DFT results

OH-terminated α-cristobalite SiO2(101) bearing 4.9 single Si–OH groups per square nanometer, C atom (in C2H6ClSi; bonded to 3 H and Si; one of 2 alike) of the adsorbed product of the step O-H* + SiMe3Cl → O-SiMe2Cl* + CH4, areal coverage of 0.61 per square nanometer
functional: PBEsol ΔSCF on r²SCAN+rVV10 geometries
remark: its lab check passed, but had no case like this; the product may have lower forms
C 1s binding energy (referenced to the vacuum level of the adsorbate-free surface, calibrated to one measured line): 290.04 eV

clean (010) face of orthorhombic NiSi (Pnma, shortest axis b), C atom (bonded to 2 H and 2 C) of intact adsorbed EtCOOH, areal coverage of 0.89 per square nanometer
functional: PBEsol ΔSCF on r²SCAN+rVV10 geometries
remark: its lab check passed, but had no case like this; the thin slab distorts; the surface is metastable, as it has a lower form; at best metastable, as a reacted form is lower; a bond of the surface opens
C 1s core-level binding energy relative to EF (calibrated against one experimental peak): 284.78 eV

bare Rh(111), C atom (bonded to 3 H and Si; one of 3 alike) of intact adsorbed SiMe3(OMe), coverage 1.01 per nm²
functional: PBEsol ΔSCF on r²SCAN+rVV10 geometries
remark: its lab check passed, but had no case like this
C 1s core-level binding energy relative to EF (calibrated against one experimental peak): 283.69 eV

clean MgO(100) surface, C atom (bonded to 3 H and C; one of 4 alike) of intact adsorbed Zr(NEtMe)4, areal coverage of 0.71 per square nanometer
functional: r²SCAN ΔSCF on r²SCAN+rVV10 geometries
remark: its lab check passed, but had no case like this
C 1s binding energy (referenced to the vacuum level of the adsorbate-free surface, calibrated to one measured line): 289.28 eV

gaseous chlorodimethylgallium (GaMe2Cl), C atom (bonded to 3 H and Ga; one of 2 alike), isolated molecule
functional: HSE06 ΔSCF on r²SCAN+rVV10 geometries
remark: its lab check passed, but lacked some of these elements
C 1s XPS binding energy on the vacuum scale with single-line experimental calibration: 290.25 eV
C 1s chemical shift referenced to the carbon atom bonded to 4 H in the free CH4 molecule: -0.59 eV

Ir(111) with one fcc-bound O atom per four top-layer Ir atoms (2×2 periodicity), C atom (in C6H14NSi; bonded to H, N and 2 C; one of 2 alike) of reacted SiH3(NiPr2) (split into C6H14NSi (on Ir and O), 2 × H (on Ir) and OH (with O from the slab, with no bond to the surface)), areal coverage of 0.98 per square nanometer
functional: RPBE ΔSCF on r²SCAN+rVV10 geometries
remark: its lab check passed, but had no case like this; other products may be lower
C 1s core-level binding energy relative to EF (calibrated against one experimental peak): 284.71 eV

bare Si(100) p(2×2) surface with tilted dimers, C atom (bonded to 3 H and C) of intact adsorbed acetic acid, areal coverage of 0.85 per square nanometer
functional: HSE06 ΔSCF on r²SCAN+rVV10 geometries
C 1s binding energy (referenced to the vacuum level of the adsorbate-free surface, calibrated to one measured line): 289.40 eV

Ru(0001) slab with H adatoms in threefold fcc sites at full monolayer coverage, C atom (in C4H9O; bonded to 2 H, O and C) of reacted butanal (turned into C4H9O (with H from the slab, on Ru)), areal coverage of 0.99 per square nanometer
functional: PBEsol ΔSCF on r²SCAN+rVV10 geometries
remark: its lab check passed, but had no case like this; other products may be lower
C 1s core-level binding energy relative to EF (calibrated against one experimental peak): 285.88 eV